Calculated properties

With vdW-DF-C09, we obtain for BaTaNb3O6 [I4/mmm] (remark: doubtful: it includes the strain energy of another functional's geometry) an energy of mixing from BaNb4O6 and BaTa4O6 in the P4/mmm structure of -7.941 meV/atom.

Calculations on Ba2Ta5Nb3O12 [Fmmm] with vdW-DF-C09 (remark: doubtful: it includes the strain energy of another functional's geometry) yield an energy of mixing from BaNb4O6 and BaTa4O6 in the P4/mmm structure of -8.709 meV/atom.